Simulation summary

W₂Hf₂SeSTe₆ in #6 by rev-vdW-DF2 -> mass density 8.490 g/cm³, ⟨d_NN⟩ 2.672 angstrom, a-axis length 6.238 angstrom, length of lattice vector b 3.589 angstrom, c-axis length 14.00 angstrom, lattice angle β of the conventional cell 91.82 deg
MnLi in #221 by r²SCAN (remark: doubtful: it includes the strain energy of another functional's geometry) -> heat of formation 0.24 eV atom⁻¹
L21 MnFe₂Al by PET-OMat-S (machine-learned potential) (remark: not the ground state) -> minimum optical phonon frequency ω_min at the Γ point (imaginary modes negative) 235.1 cm^-1
SnSi3O8 in P3m1 by SCAN -> average electron effective mass 0.79 m_e
In₂AlSbAs₂ in #44, in the unit cell of In₂GaSbAs₂ by GGA-PBEsol -> ⟨d_NN⟩ 2.551 angstrom, average distance from the Al site to its 4 nearest neighbors 2.556 angstrom
GeSi₂ in #156, (112̄0) biaxial strain, ε = -1.6% by GGA-PBEsol -> strain along the (112̄0) plane normal 0.863 %
beryllium in #194, (0001) biaxial strain, ε_∥ = +1.6%, ε_⊥ = 0 by optB86b-vdW -> density of states N(E) averaged over approximately E_F ± 0.2 eV 0.070 states/eV per atom, E_strained − E_unstrained 3.995 meV atom⁻¹, mean in-plane stress σ_∥ (positive = tensile) 4.893 GPa
hexagonal tripotassium antimonide by vdW-DF-cx (remark: without LO-TO splitting) -> maximum zone-center phonon frequency (no LO-TO splitting) 139 cm^-1
MnCoNi₆ in #12 by r²SCAN -> net magnetic moment μ 1.22 Bohr magnetons per atom
β-K₂Hg₃Ge₂S₈ by r2SCAN+D3(BJ) -> average electron effective mass 0.39 m_e
D022 VNi₃ by r²SCAN -> density of states N(E) averaged over approximately E_F ± 0.2 eV 0.617 states/eV per atom, average Fermi velocity 2.914 10⁵ m/s
Ti5MoIr6 in Pm, +1.5% biaxial strain in the (010) plane, other dimensions held by GGA-PBEsol -> density of states N(E) averaged over approximately E_F ± 0.4 eV 0.730 states/eV per atom, E_strained − E_unstrained 10.66 meV atom⁻¹, mean in-plane stress σ_∥ (positive = tensile) 7.456 GPa
Ti₃S₂Se₄ in #164 by PBE+D3(BJ) -> density of states N(E) averaged over approximately E_F ± 0.2 eV 0.294 states/eV per atom
YFeSi in #129 by RPBE (remark: doubtful: it includes the strain energy of another functional's geometry) -> heat of formation -0.54 eV atom⁻¹
La₂SSe₂ in #187, (101̄0) biaxial strain, ε = -1% by PBE+D4 -> E_strained − E_unstrained 1.461 meV atom⁻¹, mean in-plane stress σ_∥ (positive = tensile) -0.696 GPa
Mn₂Fe₄CdSn in #166 by GGA-PBE -> mass density 8.398 g/cm³, ⟨d_NN⟩ 2.610 angstrom, a-axis length 4.280 angstrom, c-axis length 21.10 angstrom, average distance from the Sn site to its 8 nearest neighbors 2.636 angstrom